First-principles data

## ordered Ba$_{0.5}$Sr$_{0.5}$O$_2$ (100) surface (C2/m), terminated by 2 O, with BaSr beneath
r²SCAN results
surface energy: 0.33 J/m2